Simulation summary

| Compound | Symmetry | Theory | Bulk modulus K [GPa] |
|---|---|---|---|
| KRuF6 | R-3m | r2SCAN meta-GGA | 22 |
| O6Pb4Ti | #9 | r2SCAN meta-GGA | 33 |
| NaCdPO4 | Pnma | r2SCAN meta-GGA | 88 |
| Al10MgO16 | #160 | r2SCAN meta-GGA | 208 |
| ScInN2 | P-4m2 | r2SCAN meta-GGA | 144 |
| Ruddlesden-Popper Ba4S10Zr3 | #139 | r2SCAN+rVV10 | 70 |
| AgF6Re | #148 | r2SCAN meta-GGA | 15 |
| As2InSe6 | #15 | r2SCAN+rVV10 | 15 |